Formula, Symmetry, System, experiment, Method, Calculated VBM–CBM gap [eV]
NiV3Ti2, No. 166, -, -, HSE12, 0.00
Al4In3Sb7, No. 160, -, -, HSE12s+SOC, 0.99
TiAg2BeSe4, No. 82, P = 3 GPa, -, DFT-HSE06, 1.99
KF (potassium fluoride), No. 225, -, band gap = 11.0 eV, DFT-HSE06, 8.10
GaInPSb, No. 25, +1.5% [100] uniaxial strain, -, SCAN0, 1.44
GeSi3C4, No. 115, +3% [001] uniaxial strain, -, HISS, 2.54
Al5In2As4Sb3, No. 160, -, -, SCAN+rVV10, 0.00
beta-divanadium pentoxide, -, +1.2% isotropic strain within the (001) plane, unstrained V2O5 (Pmmn): band gap = 2.34 eV, r2SCAN+D3(BJ), 1.74